DFT results

bare Si(100), with buckled dimers (p(2×2)), surface Si atom (bonded to 3 Si, and to Al of the adsorbate; 0.2 Å below the adsorbate-free surface's top heavy atom) beside intact adsorbed AlMe2Cl, coverage 0.85 per nm² by r²SCAN+rVV10 (remark: partly dissociated, with a bond stretched by over 18%; at best metastable, as a reacted form is lower) -> shortest bond length Si-Si 2.36 Å, longest bond length Si-Si 2.40 Å, bond length Si-Al (to the adsorbate) 2.50 Å